optB86b-vdW predicts that Ti3N3IF2 (Pmmm) has a computed band gap of 0.00 eV.
PBE gives rubidium auride (Pm-3m, no. 221) a net magnetic moment of 0.00 μB per atom.
r²SCAN with independent particles and r²SCAN's gap gives ordered chalcopyrite zinc tin phosphide an electronic permittivity by independent particles of 10.84 and a spread of the onset of absorption between polarisations of 0.02 eV. Experiment gives ZnSnP2 (I-42d) an electronic permittivity of 8.08 (chalcopyrite, 300 K).
phonons alone in r²SCAN, at 300 K gives AgPdTh4 (I422, no. 97) a mean free path of electrons at 300 K in r2SCAN of 2.7 nm.
r2SCAN gives PtSe (P42/mmc, no. 131) a volume of 21.6 Å³ per atom.
r²SCAN+rVV10 gives BiInLi2Se4 (I-4m2, no. 119) a density of 5.95 g/cm³, a cohesive energy of 3.27 eV/atom and a states at Fermi level of 0.036 per eV per atom.
r²SCAN, for the best-conducting or the mean polarisation predicts that Ag3O (P-31m, no. 162) has a photon energy at which transitions between bands give an ε2 of 1 for the best-conducting or the mean polarisation of 0.34 eV.
PBE predicts that LaCuZnP2 (P3m1) has a net magnetic moment of 0.00 μB per atom.
r2SCAN gives Al3Cu3Ge8Se14 (C2, no. 5) a computed least direct gap of 1.35 eV.
HSE06 predicts that Cu4Te4Ti (P-43m, no. 215) has a computed least direct gap of 1.70 eV and a density of 6.17 g/cm³.
G0W0 from r²SCAN (with r²SCAN's spin-orbit coupling added) gives Bi6O20P4Pb (P-1, no. 2) a computed least direct gap by G0W0 with spin-orbit coupling of 4.95 eV and a computed excess of the least direct gap over the band gap by G0W0 with spin-orbit coupling of 0.11 eV.
r2SCAN predicts that HgTiO3 (R3c) has a static dielectric constant of 71.6.
r²SCAN+rVV10 gives Na2PdS2 (Cmc21) a lowest optical vibration at Γ of 37 cm⁻¹ and a highest vibration at Γ, with the longitudinal shift of 352 cm⁻¹.
r²SCAN+rVV10 predicts that 6H-silicon carbide has a density-of-states mass of the electrons of 1.87 mₑ, an electron mass in the lightest direction of 0.36 mₑ, an electron mass in the heaviest direction of 2.01 mₑ, an electrons' distance to the next band at their edge of 0.22 eV, a density-of-states mass of the holes of 2.34 mₑ and a hole mass in the lightest direction of 1.16 mₑ. Measurements on it find an electron mass of 0.61 m_e (6H) and a hole mass of 1 m_e (6H, p-type, Hall measurements).
r2SCAN predicts that AcKO2 (C2/c, no. 15) has a net magnetic moment of 0.00 μB per atom.
PBEsol gives AuHSiY (P-3m1, no. 164) a phonon-limited resistivity at 300 K along the best direction of 29.73 μΩ cm, a ratio of the highest to the lowest resistivity by direction of 1.31, a phonon-limited resistivity at 77 K by Ziman's formula of 6.07 μΩ cm, a rise of the phonon-limited resistivity with temperature at 300 K of 0.378 % per K, a Drude lifetime of the electrons at 300 K of 9.6 fs and a plasma energy in PBEsol of 3.80 eV.